Simulation summary

When interstitial C at the Σ3 (112)[1-10] symmetric tilt grain boundary in CsCl-type RuAl (most stable site, one solute atom per 0.87 nm²) is calculated with r2SCAN (remark: the host has moments that may be an artifact), the shortest C-Ru distance from the solute is 1.95 Å, the shortest C-Al distance from the solute is 2.02 Å, the Bader charge of the C solute is -1.52 e and the Voronoi volume of the C solute is 8.1 Å³.

When C segregant at the Ti-terminated Ru(0001)/TiN(111) coincidence interface (most favorable segregation site, 1 solute per 1.01 nm², supercell with 16:13 surface cells, rotation angle 13.9°, in-plane strains in TiN of 0.3% and 0.3%) is calculated with r2SCAN (remark: an idealized interface, with no sites tried inside the TiN), the shortest C-Ru distance from the solute is 1.92 Å, the shortest C-Ti distance from the solute is 2.05 Å, the Bader charge of the C solute is -1.31 e and the Voronoi volume of the C solute is 8.7 Å³.

We ran r2SCAN on RuAl(110) / TiN(111) (N-terminated) coincidence interface containing interstitial C (most favorable segregation site, 1 solute per 1.64 nm², supercell with 13:21 surface cells, rotation angle 11.3°, in-plane strains in TiN of 1.7% and -1.2%) (remark: an idealized interface, with no sites tried inside the TiN) and found that its shortest C-Ru distance from the solute is 1.97 Å, its shortest C-Al distance from the solute is 1.97 Å, its Bader charge of the C solute is -1.58 e and its Voronoi volume of the C solute is 8.3 Å³.

We ran r2SCAN on interstitial C at the metastable form of the coincidence interface of RuAl(110) with O-terminated α-quartz SiO2(0001) (most stable site, one solute atom per 1.26 nm², matched at 10:6 surface cells, rotated by 0°, SiO2 strained by 1.1% and -1%) (remark: an idealized interface, with no sites tried inside the SiO2; the partner has distorted; the clean interface may be only metastable; the host has moments that may be an artifact; the interface was relaxed in a higher electronic state) and found that its shortest C-Ru distance from the solute is 1.87 Å, its shortest C-Al distance from the solute is 1.95 Å, its Bader charge of the C solute is -1.13 e and its Voronoi volume of the C solute is 12.4 Å³.